At the DFT (r2SCAN) level, a (10-11)-oriented Cu2YMg4 surface (R-3m) (12.2-Å-thick slab) shows a mean nearest-neighbor separation of 2.663 Å, a film thickness t from the outermost nuclear positions of 11.41 Å and a shortest interatomic distance of 2.547 Å.
According to TM, Ti3MoGa2 (Cmmm) (remark: doubtful: it includes the strain energy of another functional's geometry) has a formation enthalpy of -0.51 eV atom⁻¹.
According to hybrid DFT (HSE06), a neutral Sc vacancy defect (Vac_Sc) (6-fold site) in Cu2Sc3CsTe6 (C2/m) (simulation box of 36 atoms) has a calculated width of the largest electronic gap close to E_F of 0.888 eV and a calculated HOMO-LUMO energy gap ΔE_HL of 0.000 eV.
At the DFT (r2SCAN) level, Y5Pt2Ag (I4/mcm) shows a density of states within about 0.4 eV of the Fermi energy of 0.963 states/eV per atom.
At the hybrid DFT (HSE06) level, a (10-11)-oriented BaNa4As2 surface (R-3m) (12.8-Å-thick slab) shows a VBM depth below vacuum of 2.25 eV.
At the DFT (PBEsol) level, a neutral La antisite on the Ba site (La_Ba) in ZrLaBa2O6 (C2/m) (30-atom simulation cell, with respect to the elemental phases) shows a formation energy E_f of -3.39 eV.
According to r²SCAN+D3(BJ)-ATM, a S atom occupying a Cl lattice site (S_Cl) in rhombohedral YOCl (1 out of 8) has an energy of substitution of 3.41 eV.
At the PET-OMAD-S (machine-learned potential) level, Rh2LaP2 (I4/mmm) shows an average volume per atom of 16.6 A^3/atom.
According to PBEsol+D3(BJ), the (11-20) surface of CdAlAsSe (R3m) (6.2 Å film) (remark: doubtful: it includes the strain energy of another functional's geometry) has a surface energy γ of 0.79 J/m^2.
According to PET-MAD-S 1.6+D3(BJ) (machine-learned potential), Zn2SeTe (I-42d) has a bulk modulus B_0 of 55 GPa.
At the DFT (r2SCAN) level, a Se atom occupying a P lattice site (Se_P) (4-fold site) in WP2 (Cmc2_1) (1 out of 24) shows a cell parameter a of 3.188 Å, a b-axis lattice constant of 11.21 Å, a c lattice constant of 5.002 Å, a mean dopant–nearest-neighbour distance of 2.268 Å and a relative variation of the volume per atom of 0.698 %.
At the DFT (r2SCAN) level, the (010) surface of TaNb3C2 (Pmn21) (10.9 Å film) shows a surface energy γ of 3.35 J/m^2.
According to DFT (PBEsol), a thin (100)-oriented layer of Ga3ZnLa (around 9 angstroms thick, outermost gallium swapped out for indium) has an electron work function of 4.04 eV.
According to DFT (PBEsol), a neutral Sc vacancy defect (Vac_Sc) (site 3 of 3) in InSc5Y2N8 (C2/m) (32-atom simulation cell, with respect to the elemental phases) (remark: doubtful) has a formation energy E_f of 9.27 eV.
According to MVS, a (001)-oriented IrHf2 surface (I4/mmm) (20.8-Å-thick slab) has a density of states within about 0.2 eV of the Fermi energy of 0.540 states/eV per atom.
According to hybrid DFT (HSE06), a thin (010)-oriented layer of In5Ag2Sr (~12 Å thick, indexed on the ordered crystal's axes, outermost In replaced by Tl) has a calculated energy gap of 0.00 eV.
At the hybrid DFT (HSE06) level, a Ge atom occupying an As lattice site (Ge_As) in InB2P2As (P3m1) (1 out of 4) shows a density of states within about 0.4 eV of the Fermi energy of 0.072 states/eV per atom.
At the PET-OMat-S (machine-learned potential) level, Mo2Y5S12 (C2/m) shows an average volume per atom of 22.8 A^3/atom.
According to SevenNet-0 (machine-learned potential), neutral interstitial O (O_i) in KB2SbO6 (R-3) (40-atom simulation cell, with respect to the elemental phases) has a formation energy E_f of 1.78 eV.
At the DFT (r2SCAN) level, As substituting for Si (site 3 of 4) in Ti2Pt2GeSi (Pm) (1 in 8) shows a cell parameter a of 10.24 Å, a b-axis lattice constant of 4.180 Å, a c lattice constant of 10.24 Å, a doped-site bond distance d_avg, averaged over the 4 nearest neighbours of 2.592 Å and a relative variation of the volume per atom of 0.329 %.
At the DFT (PBEsol) level, a (10-10)-oriented Co2IrTi3 surface (P-3m1) (3.7-Å-thick slab) shows an electron work function of 3.87 eV.
At the mTASK level, Ir2Hf2La (I4/mmm) shows a density of states within about 0.2 eV of the Fermi energy of 0.799 states/eV per atom.
According to DFT (PBEsol), Al7Cr (Fm-3m) has a density of states within about 0.4 eV of the Fermi energy of 0.515 states/eV per atom, a spin polarization near the Fermi level of -2.60 % and a largest on-site spin moment of 2.751 μ_B.
At the r²SCAN+rVV10 level, a neutral Ca vacancy defect (Vac_Ca) in HfCr2CaO6 (R3) (40-atom simulation cell, with respect to the elemental phases) (remark: doubtful: it includes the strain energy of another functional's geometry) shows a formation energy E_f of 8.05 eV.